Simulation summary

r²SCAN predicts that PdSiS [P213] has a calculated E$_{gap}$ of 0.7 eV. r²SCAN predicts that Ni$_3$InPb$_2$ [P6/mmm, no. 191] has a calculated E$_{gap}$ of 0.0 eV. HSE06 predicts that Na$_3$SCl [R3c, no. 161] has a calculated E$_{gap}$ of 3.5 eV. r²SCAN+rVV10 predicts that GeBrCl [Pnma, no. 62] has a calculated E$_{gap}$ of 2.9 eV. HSE06 gives Cu$_3$TeI [P$\bar{3}$m1, no. 164] a calculated E$_{gap}$ of 0.1 eV. HSE06 predicts that Rb$_2$BeSiO$_4$ [C2, no. 5] has a calculated E$_{gap}$ of 6.1 eV. HSE06 gives GeSi$_2$O$_6$ [P4$_2$/mnm, no. 136] a calculated E$_{gap}$ of 5.9 eV. HSE06 gives Pr$_3$Ga$_5$O$_{12}$ [Pm, no. 6] (remark: 4f levels left out) a calculated E$_{gap}$ of 4.5 eV.